crystal  system  method  result
product-complex minimum on the gas-phase potential energy surface for the protolysis WH3F3 + H2 → WH4F2 + HF  singlet  ωB97X-V  total Hirshfeld charge on the first reactant's atoms -0.14 e
pre-reactive complex of (CH3)3CNH2 and Ni(acac)2 on the gas-phase protolysis path eliminating acacH to give Ni((CH3)3CNH)(acac)  triplet; Hacac: acetylacetone (enol), acac: acetylacetonate  ωB97X-V  total Hirshfeld charge on the first reactant's atoms -0.21 e; net spin population on the first reactant's atoms 1.94